Simulation summary

Within HISS, a C vacancy near the interface of SiO2 on 4H-SiC(11-20) (in 4H-SiC, 3.8 Å from interface 2, site coordinated by 4 Si) (remark: one site in one model; a metastable level in HSE06; a nearby site is lower; a lower state of another sort isn't counted; includes a wider rearrangement of the stack; the same calculation in HSE06 missed its lab check) is found to have a thermodynamic charge-state transition energy (+1/0) measured from the valence band top of 4H-SiC of 1.10 eV.